Computed values

According to PBEsol, TaTi<sub>4</sub>N<sub>4</sub> (I4/m) has a frequency of the lowest Γ-point optical mode (negative values denote imaginary frequencies) of 169.6 cm-1.
According to PBEsol, Sr2CuO2ClI (I4mm) has a frequency of the lowest Γ-point optical mode (negative values denote imaginary frequencies) of 64.80 cm-1.
According to PET-MAD-S 1.6 (machine-learned potential), La4SnSe3 (I4/mmm) has a frequency of the lowest Γ-point optical mode (negative values denote imaginary frequencies) of 44.91 cm-1.
At the rVV10 level, SnSe<sub>5</sub> (C2/m) shows a frequency of the lowest Γ-point optical mode (negative values denote imaginary frequencies) of 39.00 cm-1.
At the PET-OMat-S (machine-learned potential) level, HfScP<sub>2</sub> (I4<sub>1</sub>/amd) shows a frequency of the lowest Γ-point optical mode (negative values denote imaginary frequencies) of 88.96 cm-1.
At the rigid-ion Morse (force field) level, MgZn4O5 (Immm) shows a frequency of the lowest Γ-point optical mode (negative values denote imaginary frequencies) of 135.6 cm-1.
According to PET-OMat-S (machine-learned potential), In<sub>4</sub>BaGe<sub>2</sub> (P4<sub>2</sub>/mnm) has a frequency of the lowest Γ-point optical mode (negative values denote imaginary frequencies) of 20.51 cm-1.
According to Stillinger-Weber (force field), Zn<sub>4</sub>SSe<sub>2</sub>Te (R3m) has a frequency of the lowest Γ-point optical mode (negative values denote imaginary frequencies) of 55.60 cm-1.